Simulation summary

With r2SCAN+rVV10, we obtain for TiCl4 adsorbed on the hydroxylated (-111) surface of monoclinic HfO2 carrying 2.3 terminal OH, 2.3 bridging OH and 2.3 H2O per nm² (non-dissociative adsorption, θ = 0.76 nm⁻²) (remark: partly dissociated, with a bond stretched by over 18%; a bond of the surface opens) a deformation energy of the surface of 3.74 eV, a deformation energy of the adsorbate of 2.76 eV, an interaction energy of the deformed adsorbate and surface of -8.77 eV, a nonlocal dispersion term of the adsorption energy of -0.48 eV, a zero-point energy change on adsorption of 0.03 eV and a highest harmonic wavenumber of the adsorbate of 922 cm-1.

Calculations on SiMe3(OMe) adsorbed on amorphous SiO2 with 2.1 OSiMe3 and 2.1 OH per nm² (non-dissociative adsorption, θ = 0.69 nm⁻²) with r2SCAN+rVV10 (remark: one small patch, and a learned potential made the glass) yield a deformation energy of the surface of 0.26 eV, a deformation energy of the adsorbate of 0.02 eV, an interaction energy of the deformed adsorbate and surface of -1.06 eV and a nonlocal dispersion term of the adsorption energy of -0.36 eV.

With r2SCAN+rVV10, we obtain for MoO2Cl2 on (1×1)-H/Ru(0001), H at fcc sites (non-dissociative adsorption, θ = 0.99 nm⁻²) a deformation energy of the surface of 0.00 eV, a deformation energy of the adsorbate of 0.00 eV, an interaction energy of the deformed adsorbate and surface of -0.48 eV, a nonlocal dispersion term of the adsorption energy of -0.36 eV, a zero-point energy change on adsorption of 0.01 eV and a highest harmonic wavenumber of the adsorbate of 1027 cm-1.

Calculations on HfCp2Me2 adsorbed on Si(100)-(2×1), with one OH and one H on each dimer, and every OH on the same side of the row (coverage 0.85 per nm², intact) with r2SCAN+rVV10 yield a deformation energy of the surface of 0.11 eV, a deformation energy of the adsorbate of 0.03 eV, an interaction energy of the deformed adsorbate and surface of -0.89 eV and a nonlocal dispersion term of the adsorption energy of -0.46 eV.

With r2SCAN+rVV10, we obtain for ZnMe2 adsorbed on hydroxylated anatase TiO2(001), with 4.7 terminal OH per nm² (coverage 0.78 per nm², intact) (remark: the real surface's reconstruction is left out) a deformation energy of the surface of 0.06 eV, a deformation energy of the adsorbate of 0.08 eV, an interaction energy of the deformed adsorbate and surface of -0.75 eV and a nonlocal dispersion term of the adsorption energy of -0.26 eV.

With r2SCAN+rVV10, we obtain for CoCp(CO)2 adsorbed on bare NiSi(010), in the setting Pnma, whose b is the shortest axis (coverage 0.89 per nm², intact) (remark: partly dissociated, with a bond stretched by over 18%; the thin slab distorts; the surface is metastable, as it has a lower form; a bond of the surface opens) a deformation energy of the surface of 0.47 eV, a deformation energy of the adsorbate of 5.34 eV, an interaction energy of the deformed adsorbate and surface of -8.38 eV and a nonlocal dispersion term of the adsorption energy of -0.83 eV.

With r2SCAN+rVV10, we obtain for RuCpEt(CO)2 adsorbed on TiN(111), with a full layer of O in the places of the next N (non-dissociative adsorption, θ = 1.08 nm⁻²) (remark: an idealized termination) a deformation energy of the surface of 0.01 eV, a deformation energy of the adsorbate of 0.02 eV, an interaction energy of the deformed adsorbate and surface of -0.64 eV and a nonlocal dispersion term of the adsorption energy of -0.53 eV.

With r2SCAN+rVV10, we obtain for N2 on an a-Al2O3 slab with a surface density of 7.2 F per nm² (non-dissociative adsorption, θ = 0.90 nm⁻²) (remark: one small patch, and a learned potential made the glass; the surface is metastable, as it has a lower form) a deformation energy of the surface of 0.09 eV, a deformation energy of the adsorbate of 0.00 eV, an interaction energy of the deformed adsorbate and surface of -0.49 eV, a nonlocal dispersion term of the adsorption energy of -0.09 eV, a zero-point energy change on adsorption of 0.05 eV and a highest harmonic wavenumber of the adsorbate of 2448 cm-1.

With r2SCAN+rVV10, we obtain for adsorbed H2O on a bare monoclinic ZrO2 (001) surface (non-dissociative adsorption, θ = 0.93 nm⁻²) (remark: the surface is metastable, as it has a lower form; at best metastable, as a reacted form is lower in r2SCAN+rVV10) a deformation energy of the surface of 0.21 eV, a deformation energy of the adsorbate of 0.09 eV, an interaction energy of the deformed adsorbate and surface of -1.84 eV, a nonlocal dispersion term of the adsorption energy of -0.16 eV, a zero-point energy change on adsorption of 0.10 eV and a highest harmonic wavenumber of the adsorbate of 3753 cm-1.

With r2SCAN+rVV10, we obtain for SiHCl3 adsorbed on Si0.5Ge0.5(100)-(2×1), with one Cl on each dimer atom (coverage 0.82 per nm², intact) (remark: one random arrangement of the alloy) a deformation energy of the surface of 0.00 eV, a deformation energy of the adsorbate of 0.00 eV, an interaction energy of the deformed adsorbate and surface of -0.27 eV, a nonlocal dispersion term of the adsorption energy of -0.21 eV, a zero-point energy change on adsorption of 0.01 eV and a highest harmonic wavenumber of the adsorbate of 2326 cm-1.

With r2SCAN+rVV10, we obtain for CO over fluorinated β-Ga2O3(010) bearing F at 2.9 nm⁻² in terminal and 8.7 nm⁻² in bridging sites (non-dissociative adsorption, θ = 0.73 nm⁻²) (remark: the surface is metastable, as it has a lower form) a deformation energy of the surface of 0.22 eV, a deformation energy of the adsorbate of 0.00 eV, an interaction energy of the deformed adsorbate and surface of -1.06 eV, a nonlocal dispersion term of the adsorption energy of -0.12 eV, a zero-point energy change on adsorption of 0.07 eV and a highest harmonic wavenumber of the adsorbate of 2279 cm-1.

With r2SCAN+rVV10, we obtain for the C2H2/Ge(100) adsorption system, bare p(2×2) substrate with buckled dimers (non-dissociative adsorption, θ = 0.78 nm⁻²) a deformation energy of the surface of 0.55 eV, a deformation energy of the adsorbate of 2.47 eV, an interaction energy of the deformed adsorbate and surface of -5.07 eV, a nonlocal dispersion term of the adsorption energy of -0.16 eV, a zero-point energy change on adsorption of 0.10 eV and a highest harmonic wavenumber of the adsorbate of 3124 cm-1.